formula, symmetry, theory, remark, ω_max(Γ) [cm-1]
GaSn2, C2/m, PBEsol, without LO-TO splitting, 134
Sr2NiCuSb2, P-6m2, HSE06, without LO-TO splitting, 205